crystal; space group; method; remark; electron effective mass [m_e]
CaSnO3; R-3; r²SCAN; -; 0.38
Pb2SSe; P3m1; PBE+rVV10L; -; 0.28
Bi4Se2S3Te; Cm; PBE+D3(BJ); -; 0.18
Mg2SiGeO6; R3; revPBE+D3(BJ); doubtful: the cell isn't fully relaxed; 0.41